crystal & symmetry & theory & remark & formation energy [eV/atom] \\
\hline
Pb5Se5O & C2/m & DFT (r2SCAN) & - & -0.5 \\
C2 Ge1 Hf4 Zn1 & P$\bar{6}$m2, no. 187 & DFT (PBEsol) & - & -0.8 \\
Cl6 Mo1 Ni1 & R$\bar{3}$, no. 148 & vdW-DF2 & - & -1.1 \\
CaGaSbS & R3m & WC & doubtful: it includes the strain energy of another functional's geometry & -0.9 \\